DFT results

According to rev-vdW-DF2//r²SCAN+rVV10, HfCl4 adsorbed on a full inhibitor layer of aniline (bound by aniline → C6H6N* + ½ H2; 3.3 per nm²), less one molecule per cell, on bare Ru(10-10) (0.92 nm² cell) (remark: not checked against measurements; its electronic state is in doubt; r2SCAN+rVV10's magnetism here may be an artefact) has a molecular adsorption energy (negative if bound) of -1.43 eV.